Simulation summary

## RhGaSb (F-43m), Si substituting for Sb, 1 in 8
DFT-r2SCAN results
density of states within about 0.4 eV of the Fermi level: 0.398 states/eV per atom

## TiAl3 (I4/mmm), Cd substituting for Ti (site 2 of 2), 12.5% Cd
DFT-r2SCAN results
density of states within about 0.4 eV of the Fermi level: 0.334 states/eV per atom

## α-EuB$_{3}$O$_{6}$
DFT-PBEsol results
density of states within about 0.4 eV of the Fermi level: 0.734 states/eV per atom
spin polarisation near the Fermi level: 97.08 %
largest spin moment on one atom: 6.092 μB

## skutterudite YRu$_{4}$P$_{12}$, Sb$_{\mathrm{P}}$, on 1 of 24 sublattice sites
DFT-r2SCAN results
remark: doubtful: the average over energy may be far from the value at the Fermi level itself, and can even change the other way
density of states within about 0.4 eV of the Fermi level: 0.164 states/eV per atom

## niobium gallium carbide (No. 166)
DFT-HSE06 results
density of states within about 0.4 eV of the Fermi level: 0.370 states/eV per atom

## ZrSn$_{3}$S$_{4}$Se$_{4}$ (No. 12), Br$_{\mathrm{S}}$ (next to 2 Sn and 1 Zr), on 1 of 8 sublattice sites
DFT-PBEsol results
density of states within about 0.4 eV of the Fermi level: 0.208 states/eV per atom

## MgCd$_{2}$Sn$_{2}$Se$_{5}$ (No. 8), V$_{\mathrm{Sn}}^{0}$ (site 2 of 2), 30-atom supercell
rMS-RPBEl results
density of states within about 0.4 eV of the Fermi level: 0.233 states/eV per atom

## Ba$_{3}$Zr$_{2}$TaO$_{9}$ (No. 164), Hf$_{\mathrm{Zr}}$, on 1 of 4 sublattice sites
vdW-DF3-opt2 results
density of states within about 0.4 eV of the Fermi level: 0.187 states/eV per atom

## WTi$_{8}$CrC$_{10}$ (No. 12)
r2SCAN+rVV10 results
density of states within about 0.4 eV of the Fermi level: 0.221 states/eV per atom
spin polarisation near the Fermi level: 9.70 %
largest spin moment on one atom: 2.129 μB

## BaLaAl$_{2}$Ge$_{2}$ (No. 164), V$_{\mathrm{Al}}^{0}$, 54-atom supercell
DFT-r2SCAN results
remark: doubtful: the cells may differ in a second way, such as a distortion that only some of them made, so their differences needn't come from the stated change
density of states within about 0.4 eV of the Fermi level: 0.417 states/eV per atom

## Y$_{7}$LuAsP$_{3}$Te$_{4}$ (No. 12), two widely spaced dopants
OFR2 results
density of states within about 0.4 eV of the Fermi level: 0.361 states/eV per atom

## Ba$_{3}$Pd$_{2}$Cd$_{2}$ (No. 71)
DFT-r2SCAN results
density of states within about 0.4 eV of the Fermi level: 0.548 states/eV per atom

## BaYAu$_{2}$ (No. 123)
r2SCAN+SOC results
density of states within about 0.4 eV of the Fermi level: 0.697 states/eV per atom

## Mg$_{2}$In$_{9}$Sn (No. 123), Al$_{\mathrm{Mg}}$, on 1 of 4 sublattice sites
optPBE-vdW results
density of states within about 0.4 eV of the Fermi level: 0.433 states/eV per atom

## L12 TiPt3 (Pm-3m), Rh substituting for Pt, 1 in 24
DFT-PBEsol results
density of states within about 0.4 eV of the Fermi level: 0.628 states/eV per atom

## HfTaC$_{2}$ (No. 166), substitutional vanadium on the Ta site, on 1 of 7 sublattice sites
DFT (LDA) results
density of states within about 0.4 eV of the Fermi level: 0.306 states/eV per atom

## Co$_{4}$Pd$_{3}$Pt$_{2}$Ni$_{4}$ (No. 8)
DFT-PBEsol results
density of states within about 0.4 eV of the Fermi level: 1.213 states/eV per atom
spin polarisation near the Fermi level: -61.57 %
largest spin moment on one atom: 1.880 μB
energy of mixing from Co4Pt5Ni4 and Co4Pd5Ni4 in the I4/m structure: 6.322 meV/atom

## BaCaTa2O6 (P4/mmm), neutral O vacancy (2-fold site), 30-atom cell
DFT-HSE06 results
density of states within about 0.4 eV of the Fermi level: 0.181 states/eV per atom

## Mo$_{7}$Ag (No. 123), Ag$_{\mathrm{Mo}}^{0}$ (site 3 of 3), 32-atom supercell
DFT-PBEsol results
density of states within about 0.4 eV of the Fermi level: 0.846 states/eV per atom

## Ti$_{3}$Se$_{4}$ (No. 176), Br$_{\mathrm{Se}}$ (4-fold site), on 1 of 16 sublattice sites
DFT-HSE06 results
density of states within about 0.4 eV of the Fermi level: 0.371 states/eV per atom

## Au$_{8}$Ag$_{3}$ (No. 12)
r2SCAN+SOC results
density of states within about 0.4 eV of the Fermi level: 0.273 states/eV per atom

## CaRhAl$_{11}$ (No. 2)
optB88-vdW results
density of states within about 0.4 eV of the Fermi level: 0.369 states/eV per atom

## ScHfGa6 (P4/mmm), neutral Hf-on-Sc antisite, 32-atom cell
DFT-r2SCAN results
remark: doubtful
density of states within about 0.4 eV of the Fermi level: 0.315 states/eV per atom

## chrome carbide (No. 63), Sb$_{\mathrm{Cr}}$ (site 1 of 2), on 1 of 18 sublattice sites
DFT-HSE06 results
density of states within about 0.4 eV of the Fermi level: 0.465 states/eV per atom

## Sc$_{2}$AuAl$_{3}$ (No. 166), In$_{\mathrm{Au}}$, on 1 of 8 sublattice sites
TASK results
density of states within about 0.4 eV of the Fermi level: 0.583 states/eV per atom

## TiCr2 (Fd-3m), Mn substituting for Ti, 1 in 8
optB88-vdW+SOC results
remark: doubtful: the run may have ended in a false, metastable or unconverged electronic or spin state
density of states within about 0.4 eV of the Fermi level: 0.909 states/eV per atom
net spin moment of the cell: 0.002 μB
largest spin moment on one atom: 0.004 μB

## MnFe2Co3Ni6 (P2/m), Ag substituting for Fe, 1 in 4
DFT-HSE06 results
density of states within about 0.4 eV of the Fermi level: 0.324 states/eV per atom
spin polarisation near the Fermi level: -34.08 %
net spin moment of the cell: 36.51 μB
largest spin moment on one atom: 3.753 μB

## BaZnIn$_{6}$ (No. 123), V$_{\mathrm{In}}^{0}$ (next to 3 In and 2 Zn), 32-atom supercell
DFT-HSE06 results
density of states within about 0.4 eV of the Fermi level: 0.278 states/eV per atom

## Mg$_{5}$In (No. 12), Zn$_{\mathrm{Mg}}$ (site 3 of 3), on 1 of 45 sublattice sites
DFT-r2SCAN results
remark: doubtful
density of states within about 0.4 eV of the Fermi level: 0.360 states/eV per atom

## Zr$_{4}$Ru$_{7}$Si$_{6}$ (No. 229)
optB88-vdW results
density of states within about 0.4 eV of the Fermi level: 0.665 states/eV per atom

## Sc$_{3}$ZrSn$_{2}$ (No. 115), Sc$_{\mathrm{Zr}}^{0}$, 24-atom supercell
DFT-HSE06 results
density of states within about 0.4 eV of the Fermi level: 0.513 states/eV per atom

## NaPt$_{3}$O$_{4}$ (No. 223), Sn$_{\mathrm{Pt}}$, on 1 of 12 sublattice sites
r2SCAN+rVV10 results
density of states within about 0.4 eV of the Fermi level: 0.123 states/eV per atom